- Pt17GeO36 [P-3m1]: optB86b-vdW magnetic moment per atom 0.00 μB per atom
- BaZnPF [P4/nmm]: HSE06 theoretical band gap 1.24 eV
- Pb8CrTi7O24 [Pm-3m]: HSE06 theoretical band gap 1.29 eV
- CaNiIn4 [Pmma]: r2SCAN magnetic moment per atom 0.00 μB per atom
- La3SbO7 [Cmcm]: HSE06 cell volume per atom 15.0 Å^3/atom
- ilmenite MgSnO3: r2SCAN magnetic moment per atom 0.00 μB per atom
- Sr3Fe2O5 (001) [Immm]: r2SCAN ionization potential (IP) 2.18 eV
- Ni2O3 [R-3]: r2SCAN magnetic moment per atom 0.00 μB per atom
- Fe2Zn [P-3m1]: r2SCAN largest local moment 2.88 μ_B, Js 1.70 T, Fermi-level spin polarization magnitude 58 %, ferromagnetic stabilization energy relative to the lowest competing magnetic order 7 meV per magnetic atom
- Bi14Te13S8 (0001) [R3]: r2SCAN+rVV10 ionization potential (semilocal DFT) 4.87 eV, semilocal EA 4.52 eV
- RuCd3In8Sn4As16 (112) [I-4m2]: r2SCAN+rVV10 surface formation energy 0.85 J m⁻²
- Li2CaGeO4 [I-42m]: r2SCAN+rVV10 rigidity modulus 54 GPa, Young's modulus 136 GPa
- ThPdAl [P-62m]: LDA rigidity modulus 46 GPa, Young's modulus 122 GPa
- InSbSe [Pbam]: r2SCAN+rVV10 crystallographic density Dx 5.77 g/cc, E_compound − E_competing phases -11 meV atom⁻¹, cohesive energy per atom 3.16 eV per atom
- NiCuSnSb [Pmma]: r2SCAN bulk modulus 104 GPa
- Bi2MgSnO6 [R3]: r2SCAN+rVV10 ΔEf -1.86 eV per atom